First-principles data

Compound; Space group; Functional; Remark; Enthalpy of mixing ΔH_mix from the Pm3̄m end members Pd₃Sn and Ag₃Sn [meV atom⁻¹]
tetragonal AgPd₂Sn; P4/mmm; DFT (PBEsol); doubtful: the cell and its end members may not have kept one structure; -3.378
Ag2PdSn; P4/mmm; optB88-vdW; doubtful: it includes the strain energy of another functional's geometry; 0.660